| Compound | Symmetry | System | Functional | Remark | Result |
|---|---|---|---|---|---|
| amorphous Si3N4 with 4.3 NH2 and 4.3 NH per nm² | - | H2 adsorbed on a full inhibitor layer of CF3COOH (bound by CF3COOH + NH2* → C2O2F3* + NH3; 3.4 per nm²), 1.16 nm² cell | transition-state theory on r²SCAN+rVV10 | this method missed its lab check on layers' densities and losses; one patch of a glass that a learned potential made; the slab has a lower form | Arrhenius desorption activation energy of the intact molecule at 250 °C 0.01 eV; lg(A/s⁻¹) for desorption of the undissociated molecule, T = 250 °C 12.6; log10 of the molecular desorption rate constant in s⁻¹ at 150 °C 12.5; log10 of the molecular desorption rate constant in s⁻¹ at 250 °C 12.5; log10 of the molecular desorption rate constant in s⁻¹ at 350 °C 12.5; log10 of the molecular desorption rate constant in s⁻¹ at 450 °C 12.5 |
| rutile TiO2 with 1 Al for Ti and 1 F for O in 8 formula units | - | lowest arrangement found, (110) film clamped to the lattice of RuO2, space group Cm, the ideal rutile cell's axes a ≤ b, single domain at 0 K and fixed strain | GGA-PBEsol | the same calculation in r2SCAN+rVV10 missed its lab check; seems to include a switch that may be irreversible; the cell is polar, so this may be a frozen ferroelectric's response; undoped rutile TiO2 comes out much too soft | large-signal εr (E ⊥ film plane, ±1 MV/cm) 160; out-of-plane induced polarization at 1 MV/cm (stiffer sense) 9.84 μC/cm2; energy density ∫E dP on charging to 1 MV/cm in the stiffer of the two out-of-plane directions 4.55 J/cm³ |
| bare β-Ga2O3(010) | - | ligand transfer O* + MoF6 → O-MoF5* + F*, which hands F to a top Ga atom (originally bonded to 3 O), 1.37 nm² cell | RPBE//r²SCAN+rVV10 | not checked against measurements; the surface is metastable, as it has a lower form | transition state energy with respect to the separated reactants -0.33 eV; reverse activation energy 0.39 eV |
| clean (0001) surface of ruthenium | - | reaction Hf(OtBu)4 → Hf(OtBu)3* + OtBu* (Hf(OtBu)4 = tetrakis(tert-butoxo)hafnium) at a full inhibitor layer of butanethiol (bound by BuSH → C4H9S* + ½ H2; 5.7 per nm²), less one molecule per cell,, 1.57 nm² surface unit cell, gas-phase pressure of 10 Pa | transition-state theory on rev-vdW-DF2//r²SCAN+rVV10 | not checked against measurements; from a constrained structure, not a true saddle; the inhibitors move aside, over an unknown barrier; with estimated vibrations | log10 of the first-order rate constant for reaction of the adsorbed species, in s⁻¹, at 250 °C -55.2 |
| bare Mo(110) | - | reaction Mo(NtBu)2(NMe2)2 → Mo(NtBu)2(NMe2)* + NMe2* (Mo(NtBu)2(NMe2)2 = bis(tert-butylimido)bis(dimethylamido)molybdenum) at a full inhibitor layer of bis(dimethylamino)dimethylsilane (bound by SiMe2(NMe2)2 → SiC6H17N2* + ½ H2; 2.0 per nm²), 1.54 nm² cell | optB88-vdW//r²SCAN+rVV10 | not checked against measurements; a product has no bond to the surface, and might desorb; the inhibitors move aside, over an unknown barrier | energy change of reaction from isolated reactants to adsorbed products -0.38 eV |
| (Ga, W) co-doped rutile TiO₂ with 2 Ga and 1 W on Ti sites in 8 formula units | - | energetically most favorable arrangement found, stress-free (C2), referred to the ideal rutile cell with a ≤ b | r²SCAN+rVV10 | this method missed its lab check; functionals disagree on whether it's polar; the cell is polar, so this may be a frozen ferroelectric's response; undoped rutile TiO2 comes out much too soft | soft-mode wavenumber along a 56 1/cm; b-axis soft-mode frequency 56 1/cm; soft phonon frequency for polarization along c 128 1/cm; Δε_soft/ε_ion along a 0.62; relative contribution of the soft mode to the lattice dielectric constant along b 0.62; fractional soft-mode contribution to ε_ion along c 0.31 |
| conversion of adsorbed HCOOH and adsorbed fluorine into adsorbed HCOO and adsorbed HF on W(110) | - | - | harmonic transition-state theory on r²SCAN+rVV10//rev-vdW-DF2 | the same calculation in rev-vdW-DF2 missed its lab check on barriers; a lower minimum than the products' lies just after the saddle | log10 of the reverse rate coefficient in s⁻¹ per surface site at 300 °C, for unit coverages of the reacting species 13.1 |
| bare Cu(111) | - | reaction Hf(NMe2)4 → C8H23HfN4* + H* (by C-H scission; Hf(NMe2)4 = tetrakis(dimethylamido)hafnium) at a full inhibitor layer of acetic acid (bound by AcOH → C2H3O2* + ½ H2; 6.7 per nm²), 1.48 nm² cell, gas at 10 Pa | transition-state theory on r²SCAN+rVV10 | not checked against measurements; the inhibitors move aside, over an unknown barrier; with estimated vibrations | Ea(from adsorbed state, 250 °C) in the Arrhenius rate law 1.06 eV; log10 of the attempt frequency for reaction from the adsorbed state in s⁻¹ at 250 °C 9.9; log10 of the first-order rate constant for reaction of the adsorbed species, in s⁻¹, at 250 °C -0.3; log10 of the back-reaction rate constant in s⁻¹ at 250 °C 4.6; log10 of the reactive uptake coefficient at 250 °C -14.9 |
| CuAu-I ordered InGaAs2 | P-4m2 | Cu on Ga's site, an ordered alloy, in its lowest form at each charge | DD-r²SCAN | not checked against measurements | relaxation volume in charge state -1 with the Fermi level at the valence band maximum -5.8 Å³; relaxation volume at charge -1, Fermi level at the bottom of the conduction band -21.7 Å³; slope of defect formation energy vs. (001) biaxial tensile strain, charge state -1, Fermi level at VBM 1 meV/%; dE_f/dε under uniaxial stress ∥ [100] (tetragonal setting, tensile ε > 0, charge state -1, EF = E_VBM) 0 meV/% |
| amorphous InGaZnO4 of low density (5.53 g/cm³) | - | O atom (bonded to 2 Ga and 1 Zn; 2.98 Å from the defect) at an O vacancy (charge +2; the missing O was bonded to 1 In and 3 Zn; nearest metals Zn at 2.1 Å, In at 2.2 Å, Zn at 2.7 Å, Zn at 2.8 Å and Ga at 3.3 Å) | r²SCAN | such values missed their lab check; a learned potential made the glass; the sign means little, as η is near 1 | nuclear quadrupole coupling constant C_Q of ¹⁷O 3.77 MHz; ηQ 0.97 |
| α-cristobalite SiO2(101) with 4.9 single silanols per nm² | - | Hf atom (in C4H11HfO3; bonded to 3 O, and to 2 O of the surface) of the adsorbed product of the step O-Hf(OEt)3* + H2O → O-Hf(OH)(OEt)2* + EtOH (earlier: Hf(OEt)4 monomer binds at O-H and loses OEt as EtOH), coverage 0.61 per nm² | r²SCAN ΔSCF on r²SCAN+rVV10 geometries | its lab check passed, but had no case like this; its calibration, in a metal, may not carry over; the product may have lower forms; less sure for a transition metal in a compound | Hf 4f7/2 XPS binding energy referred to the vacuum level of the surface before adsorption and calibrated to a single measured peak 22.26 eV |
| overlayer of CH on the TiSi₂(131) slab terminated by both Si and Ti atoms (Strukturbericht C54, bulk axes a < b < c) | - | A = 1.11 nm² | rev-vdW-DF2 | - | work function at an adsorbate density of 7.2 nm⁻² 3.88 eV; mean net charge per adsorbate from Bader analysis, coverage 7.2 per nm² -1.68 e; work function at an adsorbate density of 9.0 nm⁻² 3.97 eV; mean net charge per adsorbate from Bader analysis, coverage 9.0 per nm² -1.69 e |
| the gas-phase reaction SnCl(OiPr)3 → Sn(OiPr)3 + Cl | - | - | a collision-limit estimate on PBE0-D3(BJ) | not checked against measurements | upper limit of log10 k∞ (k∞ in s⁻¹) at 200 °C -23.5; upper limit of log10 k∞ (k∞ in s⁻¹) at 300 °C -16.5; upper limit of log10 k∞ (k∞ in s⁻¹) at 400 °C -11.6 |
| the reaction TaI2* → TaI* + I* on Si-terminated TaSi2(10-12) | - | - | r²SCAN+rVV10//rev-vdW-DF2 | the same calculation in rev-vdW-DF2 missed its lab check; the surface itself rearranges | activation barrier relative to the adsorbed reactant 0.20 eV |
| bare TiN(100) | - | reaction Ru(chd)(CO)3 → Ru(chd)(CO)2* + CO* (Ru(chd)(CO)3 = tricarbonyl(1,3-cyclohexadiene)ruthenium) at a full inhibitor layer of acetic acid (bound by AcOH → C2H3O2* + ½ H2; 5.6 per nm²), 1.78 nm² cell | optB88-vdW//r²SCAN+rVV10 | not checked against measurements; from a constrained structure, not a true saddle; its electronic state is in doubt | Ea from the adsorbed state 3.63 eV |
| gaseous TiCl4(PH3) | - | name: tetrachloro(phosphine)titanium | ωB97X-D3(BJ) | - | θ_max(Cl–Ti–P) 180 deg |
| Si(100)-(2×1):H with one H per dimer atom | - | reaction Si-H* + PH2(tBu) → Si-PH(tBu)* + H2 (PH2(tBu) = (tert-butyl)phosphine), supercell area of 1.18 nm² | optB88-vdW//r²SCAN+rVV10 | not checked against measurements | overall energy change of reaction from isolated reactants to isolated products -0.49 eV |
| free-standing Hf₀.₅Zr₀.₅O₂ slab (parent phase: monoclinic P21/c, orientation: (1̄11), cation layers: 5) | - | alternating Hf/Zr layers, coverage of 3 H₂O per 44 Å² surface cell on each side | r²SCAN+rVV10 | not checked against measurements; sensitive to the arrangement of H | abs. face-to-face vacuum-level offset 0.01 eV; Δ(E_vac − E_VBM) relative to the bare film (bulk VBM, mean of the two faces) -1.07 eV |
| amorphous mixed oxide of indium, gallium and zinc in the atomic proportions 1:3:2 | - | Ga atom (bonded to 4 O; 2.59 Å from the defect) at interstitial H (charge -1; as a hydroxyl; nearest metals Zn at 2.6 Å, Ga at 2.6 Å, Ga at 2.7 Å, In at 3.3 Å and In at 3.3 Å) | LAK on r²SCAN geometries | such values missed their lab check; a learned potential made the glass; metals trap two of the electrons, and in HSE06 such forms are almost never as stable as charge +1 | ⁷¹Ga QCC (C_Q) 11.1 MHz |
| ruthenium aluminide | Pm3̄m, cubic | native ruthenium interstitial (Ruᵢ) | RPBE + defect scattering theory | not checked against measurements; may not be converged with the cell's size; a host atom left its site as it relaxed | dρ_0/dc (c → 0) 21.0 μΩ cm per at.% |
| gaseous Mo(PF3) | - | name: (trifluorophosphine)molybdenum | ωB97M-V//ωB97X-D3(BJ) | a ground state's spin is unsure | change in cation energy upon geometry optimization from the neutral structure -0.68 eV |
| amorphous mixed oxide of indium, gallium and zinc in the atomic proportions 2:2:1 | - | O atom (bonded to 2 In, 1 Ga and 1 Zn at 1.88 to 2.26 Å), non-defective cell, melt-quench realization 2 | HSE06 on r²SCAN geometries | such values missed their lab check; a learned potential made the glass | nuclear quadrupole coupling constant C_Q of ¹⁷O -2.29 MHz |
| gaseous AsHMe⁺ | - | singlet, cation of: hydrido(methyl)arsenic | ωB97X-D3(BJ) | - | net Hirshfeld charge on the As atom 0.75 e; Hirshfeld charge of the monatomic H ligand on the As center 0.06 e; Hirshfeld charge of the methyl ligand 0.20 e |
| rutile TiO2 with 2 Al for Ti and 1 O vacancy in 8 formula units | - | lowest arrangement found, (100) film at -2% biaxial strain, space group P1, the ideal rutile cell's axes, single domain at 0 K and fixed strain | GGA-PBEsol | the same calculation in r2SCAN+rVV10 missed its lab check; undoped rutile TiO2 comes out much too soft | lowest principal static dielectric constant 27.2; middle eigenvalue of the static dielectric tensor 31.0; largest principal component of the total (electronic + ionic) static dielectric tensor 61.0 |
| aqueous conversion of [FeF4(H2O)2]⁻ (octahedral, sextet) to [FeF4(H2O)]⁻ (trigonal bipyramidal, sextet) | - | water in the balanced reaction taken as liquid | ωB97M-V/SMD//B3LYP-D4 with no outer waters | not checked against measurements | standard ΔG at 25 °C 1.9 kJ/mol |
| scandium trialuminide | Pm3̄m, cubic | Ti substituting for Al at the (111) coherent twin boundary | r²SCAN | not checked against measurements | segregation energy at the site closest to the fault plane (negative = bound) -0.042 eV; segregation energy at the lowest-energy site near the fault (negative = bound) -0.073 eV; change in fault energy per 1% of sites, estimated for a dilute random solid solution -4.7 mJ/m² |
| gaseous GaMe(SiMe3) | - | name: methyl(trimethylsilyl)gallium | ωB97X-D3(BJ) | - | gallium–carbon distance (centre to ligand) 1.991 angstrom; d(Ga–Si) 2.432 angstrom; ∠C–Ga–Si 122 deg |
| dissociation of adsorbed (CH₃)₃CNH into (CH₃)₃CN* and H* on Al-terminated Al₃Ta(110) | - | - | rev-vdW-DF2 | this method missed its lab check | activation barrier relative to the adsorbed reactant 1.23 eV |
| amorphous In-Ga-Zn oxide (In:Ga:Zn = 1:3:6) | - | O atom (neighbours Zn at 2.01 Å (which has 3 O), In at 2.07 Å (5 O), In at 2.08 Å (5 O); 3.13 Å from the defect) at an O vacancy holding one H (charge -1; as H on metal; the missing O was bonded to 1 Ga and 3 Zn; nearest metals Ga at 1.7 Å, Zn at 2.0 Å, Zn at 2.7 Å, Zn at 3.1 Å and Zn at 3.2 Å) | r²SCAN | not checked against measurements; a learned potential made the glass; it may ionize in a larger cell; metals trap two of the electrons, and in HSE06 such forms are almost never as stable as charge +1; without the cell's charged background, about 0.2 eV higher per unit of positive charge; with the core hole its sign may differ | initial-state ΔBE(O 1s) vs. the O mean in the defect-free film -0.62 eV; initial-state O 1s core-level binding energy shift relative to the same atom in the defect-free structure -0.41 eV |
| adsorbed CHCHCHCC on Al-terminated θ-CuAl₂(001) | - | - | RPBE//rev-vdW-DF2 | the same calculation in rev-vdW-DF2 missed its lab check | formation energy relative to CH₄(g) and H₂(g) 7.73 eV |
| a free-standing (100) film of 8 cation layers cut from tetragonal (P42/nmc) ZrO2 | - | indexed on a 3.6 × 3.6 × 5.2 Å cell, with 3 NH3 taken up on each face per 37 Å² cell | r²SCAN on r²SCAN+rVV10 geometries | not checked against measurements; some molecules are loosely bound and turn easily; sensitive to the arrangement of H | abs. face-to-face vacuum-level offset 0.02 eV |
| aluminum | Fm3̄m, cubic | freestanding 0.42-nm-thick (110)-oriented thin film, 3 ML thick | r²SCAN | not checked against measurements | per-atom excess energy E_exc vs. bulk (0 K) 0.508 eV atom⁻¹; excess energy per unit nominal surface area at 0 K 1.09 J/m² |